Calculated properties

beta-CSi, potassium substitutional on silicon, charge +1, 2 unpaired electrons, no free-carrier scattering; PBEsol (partly with r²SCAN force constants) + T-matrix and Boltzmann transport (remark: the same calculation in r2SCAN missed its lab check on dopants that give free carriers; the defect's scattering is probably a little low; leaves out scattering by the defect's spin or reorientation; may not be converged in the phonon mesh); phonon thermal conductivity at 300 K and a defect density of 1 × 10¹⁷ cm⁻³ 479 W/(m K); lattice thermal conductivity κL (300 K, 1e18 defects/cm³) 451 W/(m K); lattice thermal conductivity at 300 K for a defect concentration of 1 × 10¹⁹ cm⁻³ 345 W/(m K); kph (300 K, defect conc. 1e20 cm⁻³) 171 W/(m K)